First-principles data

Task: estimate the r²SCAN result for a dilute Ir solute in hafnium carbide (Hf6C) (P-31m).
Answer: enthalpy of dissolution per Ir atom -0.04 eV, dissolution energy of iridium at saturation 2.39 eV and relaxation volume of the Ir solute -11.1 Å3

Q: What does r²SCAN give for a dilute Ir solute in Hf6CN5 (C2/m)?
A: The enthalpy of dissolution per Ir atom is 2.50 eV, the dissolution energy of iridium at saturation is 2.94 eV and the relaxation volume of the Ir solute is 4.9 Å3.

Task: estimate the r²SCAN result for a dilute Ir solute in niobium carbide (Nb2C) (Pnma).
Answer: enthalpy of dissolution per Ir atom 0.76 eV, dissolution energy of iridium at saturation 1.83 eV and relaxation volume of the Ir solute -4.9 Å3

Task: estimate the r²SCAN result for a dilute Ir solute in titanium aluminum carbide (Ti4AlC3) (P63/mmc).
Answer: enthalpy of dissolution per Ir atom -0.10 eV, dissolution energy of iridium at saturation 1.80 eV and relaxation volume of the Ir solute -3.7 Å3

Q: What does r²SCAN give for a dilute Ir solute in Ti2GeSi3 (Pmmn)?
A: The enthalpy of dissolution per Ir atom is -0.83 eV, the dissolution energy of iridium at saturation is 0.86 eV and the relaxation volume of the Ir solute is 1.1 Å3.

Q: What does r²SCAN give for a dilute Ir solute in intermetallic Ag5Au2 (C2/c)?
A: The enthalpy of dissolution per Ir atom is 1.42 eV, the dissolution energy of iridium at saturation is 1.42 eV, the relaxation volume of the Ir solute is -4.5 Å3 and the solute–vacancy binding energy of iridium is -0.06 eV.

Task: estimate the r²SCAN result for a dilute Ir solute in Hf5ZrN5 (C2/m).
Answer: enthalpy of dissolution per Ir atom 2.57 eV, dissolution energy of iridium at saturation 4.55 eV and relaxation volume of the Ir solute 4.8 Å3

Task: estimate the r²SCAN result for a dilute Ir solute in niobium boride (NbB3) (C2/c).
Answer: enthalpy of dissolution per Ir atom 1.33 eV, dissolution energy of iridium at saturation 1.87 eV and relaxation volume of the Ir solute -0.3 Å3

Task: estimate the r²SCAN result for a dilute Ir solute in ZrMoN (P4/nmm).
Answer: enthalpy of dissolution per Ir atom -0.67 eV, dissolution energy of iridium at saturation 0.01 eV and relaxation volume of the Ir solute -3.0 Å3

Task: estimate the r²SCAN result for a dilute Ir solute in tantalum nitride (Ta5N6) (P63/mcm).
Answer: enthalpy of dissolution per Ir atom 2.67 eV, dissolution energy of iridium at saturation 3.11 eV and relaxation volume of the Ir solute 0.0 Å3